1. SnPb4S2Se3 [Imm2]: PET-OMat-S (machine-learned potential) (remark: doubtful: the cell and its end members may not have kept one structure) energy of mixing from Pb5S2Se3 and Sn5S2Se3 in the Immm structure 4.108 meV/atom